Computed values

crystal & case & method & remark & Co 2p3/2 core-level shift with respect to the substrate line [eV] & Co 2p3/2 initial-state shift vs. the substrate line [eV] & relaxation contribution to the Co 2p3/2 chemical shift with respect to the substrate peak [eV] \\
\hline
bare Co(0001) & surface Co atom (bonded to 9 Co, and to Pt of the adsorbate; 0.1 Å below the adsorbate-free surface's top heavy atom) beside reacted Pt(MeCp)Me3 (split into C7H10Pt (on Co) and 2 × CH3 (on Co)), coverage 1.19 per nm² & r²SCAN ΔSCF on r²SCAN+rVV10 geometries & its lab check passed, but had no case like this; other products may be lower; about the mean of a spin-split line & 0.10 & 0.15 & -0.05 \\